Calculations on a neutral interstitial H atom (Hᵢ) in Cu₆ZnGa (P-6m2, no. 187) (24-atom cell, from the pure elements) with r²SCAN+D3(BJ)-ATM yield a defect formation enthalpy ΔHf of 0.89 eV. Calculations on a neutral P interstitial (Pᵢ) in In₃Al₅PAs₇ (Pm, no. 6) (32-atom cell, from the pure elements) with DFT-r2SCAN yield a defect formation enthalpy ΔHf of 3.19 eV. Calculations on neutral As on the In site (As_{In}) (site 3 of 3) in ordered In₀.₈₇₅Al₀.₁₂₅As (I-4m2, no. 119) (32-atom cell, from the pure elements) with GAM yield a defect formation enthalpy ΔHf of 1.26 eV. With DFT-PBEsol, we obtain for the neutral Rh vacancy (V_{Rh}) in Fe₄Rh₄Ni₅ (P-1, no. 2) (26-atom cell, from the pure elements) a defect formation enthalpy ΔHf of 1.89 eV. Calculations on the neutral Cu vacancy (V_{Cu}) in MgSc₄PtCu₂ (R-3m, no. 166) (32-atom cell, from the pure elements) with DFT-PBEsol yield a defect formation enthalpy ΔHf of 1.30 eV. With vdW-DF-cx, we obtain for neutral Cu on the Ir site (Cu_{Ir}) in Mg₄IrCu₃ (P4/mmm, no. 123) (32-atom cell, from the pure elements) (remark: doubtful: it includes the strain energy of another functional's geometry) a defect formation enthalpy ΔHf of 0.55 eV. With DFT-PBEsol, we obtain for a neutral At vacancy in Ca2SbAt (R-3m) (28-atom cell, from the pure elements) a defect formation enthalpy ΔHf of 3.34 eV. With DFT-HSE06, we obtain for the neutral Te vacancy (V_{Te}) in Sc₅Ga₂Te (Fmmm, no. 69) (32-atom cell, from the pure elements) (remark: doubtful: it includes the strain energy of another functional's geometry) a defect formation enthalpy ΔHf of 3.85 eV. With SCAN, we obtain for a neutral As vacancy (site 1 of 3) in GaAl5PAs5 (R3) (24-atom cell, from the pure elements) (remark: doubtful: it includes the strain energy of another functional's geometry) a defect formation enthalpy ΔHf of 4.47 eV. With DFT-r2SCAN, we obtain for a neutral Sr vacancy in Sr2PtZn3Ga4 (P-4m2) (30-atom cell, from the pure elements) a defect formation enthalpy ΔHf of 3.36 eV. With DFT-PBEsol, we obtain for neutral Ba on the Pr site (Ba_{Pr}) in Ba₂PrSbO₆ (R-3, no. 148) (40-atom cell, from the pure elements) a defect formation enthalpy ΔHf of 1.96 eV. Calculations on the neutral Ni vacancy (V_{Ni}) (site 3 of 3) in MoNi₇ (P-6m2, no. 187) (24-atom cell, Mo-rich) with DFT-PBEsol yield a defect formation enthalpy ΔHf of 1.82 eV.